Calculated properties

intermetallic HfRh3 (Pm-3m) was studied in r2SCAN meta-GGA, where its colour CIELAB (L*) equals 77, its colour CIELAB (a*) equals 20, its colour CIELAB (b*) equals 0.00 and its colour CIELAB (C*) equals 20. intermetallic Mg3Zn3Ga (C2/m) was studied in r2SCAN meta-GGA, where its colour CIELAB (L*) equals 90, its colour CIELAB (a*) equals -1, its colour CIELAB (b*) equals -2 and its colour CIELAB (C*) equals 2.